Calculated properties

## PdLa₂Si₃ in P6/mmm, Laᵢ⁰, periodic cell with 24 atoms
r2SCAN results
density of states within about 0.4 eV of the Fermi level: 0.387 states/eV per atom

## Ni₂ZnSe₄ in I4₁/amd, Va_{Zn}⁰, periodic cell with 28 atoms
r²SCAN+rVV10 results
density of states within about 0.4 eV of the Fermi level: 0.596 states/eV per atom

## PdCoAs₆ in C2/m, P_{As} (site 3 of 4), 1 out of 24
OFR2 results
density of states within about 0.4 eV of the Fermi level: 0.399 states/eV per atom

## Pb₂NiPtO₆ in R3, vanadium on the Pb site (site 2 of 2), 1 out of 6
HSE12 results
remark: not the ground state
density of states within about 0.4 eV of the Fermi level: 0.008 states/eV per atom
net spin moment of the cell: 5 μB
largest spin moment on one atom: 1.779 μB

## Yb₃LaS₆ in P2₁/m
mBEEF results
density of states within about 0.4 eV of the Fermi level: 0.000 states/eV per atom

## Co₇Ru₅ in P3m1, Ni_{Ru} (site 4 of 5), dopant: Ni, 20%
optB86b-vdW results
density of states within about 0.4 eV of the Fermi level: 1.225 states/eV per atom
spin polarisation near the Fermi level: -15.52 %
net spin moment of the cell: 8.941 μB
largest spin moment on one atom: 1.600 μB

## Ti₃Se₅ in P1̄, Va_{Ti}⁰ (site 3 of 4), periodic cell with 32 atoms
GFN1-xTB (tight binding) results
density of states within about 0.4 eV of the Fermi level: 2.203 states/eV per atom

## Pd20Te7 in R-3
BEEF-vdW results
density of states within about 0.4 eV of the Fermi level: 0.451 states/eV per atom

## Nb2ZnAl3 in P63/mmc
MS1 results
density of states within about 0.4 eV of the Fermi level: 0.366 states/eV per atom

## C15 Co₂Ti in Fd3̄m, Zn_{Ti}, 1 out of 8
HSE06 results
density of states within about 0.4 eV of the Fermi level: 0.805 states/eV per atom

## Ca₈As₅S in I4̄, Va_{As}⁰ (site 1 of 2), periodic cell with 28 atoms
PBEsol results
density of states within about 0.4 eV of the Fermi level: 0.102 states/eV per atom

## GaZn₂Sc₃ in P4/mmm, Va_{Sc}⁰ (next to 4 Ga and 4 Zn), periodic cell with 24 atoms
HISS results
density of states within about 0.4 eV of the Fermi level: 0.486 states/eV per atom

## Al₂PtCo₂IrTi₂ in P4̄m2, Fe_{Co} (site 2 of 2), dopant: Fe, 12.5%
r2SCAN results
density of states within about 0.4 eV of the Fermi level: 0.288 states/eV per atom
spin polarisation near the Fermi level: 92.99 %
net spin moment of the cell: 11 μB
largest spin moment on one atom: 1.542 μB

## CuAu₃ in Pm3̄m
r²SCAN+D3(BJ)-ATM+SOC results
density of states within about 0.4 eV of the Fermi level: 0.295 states/eV per atom

## Al₂ZnTi₃ in P4/mmm, Si_{Al}, 1 out of 18
r2SCAN results
density of states within about 0.4 eV of the Fermi level: 0.835 states/eV per atom

## Sr2ScPt4Zn3 in P-4m2, neutral Zn-on-Sc antisite, 40-atom cell
PBEsol results
density of states within about 0.4 eV of the Fermi level: 0.394 states/eV per atom

## In₂NiY₆ in P6̄2m
r²SCAN+SOC results
density of states within about 0.4 eV of the Fermi level: 1.214 states/eV per atom

## AlZn₃V₃ in P6₃/m
PBEsol results
density of states within about 0.4 eV of the Fermi level: 0.685 states/eV per atom

## Sn₄Au₃Ba₂As in P4̄m2
r2SCAN results
density of states within about 0.4 eV of the Fermi level: 0.377 states/eV per atom

## In3Sn5 in Pmmm, neutral In vacancy (next to 2 In and 10 Sn), 32-atom cell
r2SCAN results
density of states within about 0.4 eV of the Fermi level: 0.495 states/eV per atom

## La3Pd2CuIn3 in P31m, neutral Cu-on-In antisite, 27-atom cell
HSE06 results
density of states within about 0.4 eV of the Fermi level: 0.504 states/eV per atom

## ordered Sn₀.₂₅Ge₀.₆₂₅Si₀.₁₂₅ in Pm, Va_{Sn}⁰ (next to 2 Ge and 2 Si), periodic cell with 32 atoms
MS2 results
density of states within about 0.4 eV of the Fermi level: 0.235 states/eV per atom

## CoNi7 in Fm-3m, Pd substituting for Ni (next to 12 Ni), 1 in 28
PBEsol results
density of states within about 0.4 eV of the Fermi level: 1.385 states/eV per atom
spin polarisation near the Fermi level: -72.55 %
net spin moment of the cell: 25.04 μB
largest spin moment on one atom: 1.823 μB

## luzonite (Cu₃AsS₄), Mg_{As}, 1 out of 4
PBEsol results
density of states within about 0.4 eV of the Fermi level: 0.459 states/eV per atom